Calculated properties

Q: What does DD-PBE0 on HSE06 geometries give for the boron–arsenic complex (B(Ga)–As(Ga)) in zinc-blende GaAs (F-43m) (charge +1, spin 1/2, about Cs symmetry, nucleus: As with 1 As at 2.49 Å and 3 Ga at 2.49 Å, 4.15 Å from the atom with the most spin, mean of 2 alike)?
A: The eQV_zz/h at the ⁷⁵As nucleus is 133 MHz and the site spin magnetisation (Voronoi-cell integration) is 0.079 electrons.